formula & space group & case & functional & remark & result \\
\hline
PtNi2F8 & C2/m & (001) facet, thickness t = 4.2 Å & HSE06 & not the ground state & largest spin moment on one atom 1.756 μB \\
Zn5Ce & P6/mmm & neutral H_i, 36-atom supercell & PBEsol & - & largest spin moment on one atom 0.508 μB \\
Al4Y4O11 & Pm & Ca_Y (site 1 of 4), substituted fraction x = 1/8 & r2SCAN+D3(BJ) & - & largest spin moment on one atom 0.020 μB \\
UAs & Pm-3m & (110) facet, thickness t = 9.8 Å & HSE06 & doubtful: the result may have an error that comes from the set-up or the analysis & largest spin moment on one atom 2.494 μB \\
RuCs4O4 & I4/m & (001) facet, thickness t = 5.9 Å & BEEF-vdW & not the ground state & largest spin moment on one atom 1.300 μB \\
Ni2CaF6 & C2/m & - & PBEsol & - & largest spin moment on one atom 1.693 μB; median energy of the optical transitions 11.12 eV \\
Fe3Al2Si3 & P-1 & Na substituting for Fe (8-fold site), 1 in 18 & LDA & - & largest spin moment on one atom 0.390 μB \\
Y15PbN16 & Im-3m & - & r2SCAN & doubtful & largest spin moment on one atom 0.171 μB \\